DFT results

Calculations on Dy(H2PO2)3 [C2/m] with HSE06 (remark: 4f levels left out) yield a calculated energy band gap of 6.7 eV.